Simulation summary

Compound & Space group & System & Theory & Remark & Result \\
\hline
oxidative addition MoBr$_4$(g) + H$_2$O(g) → MoH(OH)Br$_4$(g) & - & - & ωB97M-V//ωB97X-D3(BJ) & this method missed its lab check on transition metals' reaction enthalpies; a species has a lower, rearranged form; the path may end in a higher isomer of the product & Δ$_r$H(298 K) 132.4 kJ mol⁻¹; ΔG$_{rxn}$ (100 °C, 1 bar) 189.4 kJ mol⁻¹; ΔG$_{rxn}$ (200 °C, 1 bar) 204.2 kJ mol⁻¹; ΔG$_{rxn}$ (300 °C, 1 bar) 218.7 kJ mol⁻¹; ΔG$_{rxn}$ (400 °C, 1 bar) 233.0 kJ mol⁻¹ \\
amorphous InZnO_x (In/Zn = 5/1) & - & O atom (neighbours In at 2.12 Å (which has 5 O), In at 2.12 Å (6 O), In at 2.18 Å (6 O), Zn at 2.32 Å (5 O)), defect-free, melt-quenched sample 7, broadened by 1 eV, energy scale aligned to the experimental peak of ZnO & LAK with a full core hole on r2SCAN geometries & not checked against measurements; a learned potential made the glass & cross section at the 1st of 4 maxima in the O K-edge NEXAFS spectrum 1.00 Mb; O K-edge XAS intensity at the top of peak 2 of 4 (as a cross section) 0.59 Mb; O K-edge XAS peak height (absolute cross section, 3rd of 4 peaks) 0.54 Mb; cross section at the 4th of 4 maxima in the O K-edge XANES 0.38 Mb \\
Ti5Si3 & P63/mcm & Sb migration by the vacancy mechanism, starting from Sb on Ti's site and a vacancy of Ti, whose lowest pair has Sb moved to Si's site, rich limits set by the pure elements or spontaneous vacancies, ignoring other compounds & r²SCAN & this method missed its lab check; an upper bound; diffusion in real samples may be far faster & Q with thermal equilibrium vacancies (Ti-rich limit) 4.82 eV; Q with thermal equilibrium vacancies (Si-rich limit) 3.51 eV \\
hydrogenated amorphous carbon (a-C:H) with 36% H (modelled as C96H54) & - & reaction C=C + HBr → C(Br)-CH of one molecule with one C=C bond, at one 1.32 Å bond picked as typical, with the attacked C bonded to 3 C, and the double bond's other C to 3 C at angles of 116° and 126° to the bond & PBE0-D3(BJ) on r2SCAN+rVV10 geometries & not checked against measurements; the glass is a bond-switching model & relative energy ΔE of the reactant complex (free gas + empty glass = 0) -0.41 eV \\
amorphous GaZnO_x (Ga/Zn = 2/1) & - & Zn atom (neighbours O at 1.96, 1.99 and 2.36 Å; nearest metal Zn at 2.86 Å; 1.81 Å from the defect) with the most spin in its sphere at an O vacancy (charge +1; the missing O was bonded to 2 Ga and 2 Zn; nearest metals Zn at 1.8 Å, Zn at 1.8 Å, Ga at 2.1 Å, Ga at 2.4 Å and Ga at 3.5 Å) & LAK on r2SCAN geometries & not checked against measurements; a learned potential made the glass; the isotropic part lacks core polarization; this form is never the stable one in HSE06 & isotropic part of the ⁶⁷Zn hyperfine interaction 467 MHz; ⁶⁷Zn HFC tensor principal value of least magnitude 455 MHz; intermediate-magnitude ⁶⁷Zn A-tensor principal component 459 MHz; ⁶⁷Zn hyperfine coupling A$_{zz}$ (largest-magnitude principal value) 487 MHz \\
the reaction NH3* → NH2* + H* on Mo(110) precovered with 1.8 CH2CHCHCH2 per nm² & - & 1.12 nm² cell & harmonic transition-state theory on optB88-vdW//rev-vdW-DF2 & the same calculation in rev-vdW-DF2 missed its lab check on clean surfaces' barriers; the layer has a lower arrangement that the search missed & log10 of the forward rate constant in s⁻¹ at 200 °C 6.0; log10 of the forward rate constant in s⁻¹ at 300 °C 7.1; log10 of the forward rate constant in s⁻¹ at 400 °C 7.9; log10(k$_{rev}$/s⁻¹) at 300 °C, per site at unit coverages -2.6 \\
bare rutile SnO2(110) & - & ordered monolayer of the carboxylic acid C7H5F9O2 (R-COOH → RCOO* + H*, R = 1H,1H,2H,2H-perfluorohexyl, H* on a surface anion), 3.11 molecules per nm², 2 per cell & rev-vdW-DF2 & this kind of calculation missed its lab check; sensitive to the slab's thickness & d$_{SAM}$ (top uncoated-surface atom to top adsorbate atom, excl. H) 8.0 Å \\
amorphous ZrF$_4$ (a-ZrF$_4$) & - & ligand transfer F* + SiCl2(CH3)2 → Cl* + SiFCl(CH3)2, which hands Cl to a top Zr atom (originally bonded to 6 F), cell area 1.39 nm² & HSE06-D3(BJ)//r2SCAN+rVV10 & not checked against measurements; one site of one small amorphous model & pre-reaction adsorption energy, negative for a bound state -0.57 eV; energy of the separated products relative to the separated reactants -0.19 eV; ΔE$_{rxn}$ (separated reactants → adsorbed products, before desorption) -0.84 eV; product desorption energy 0.65 eV \\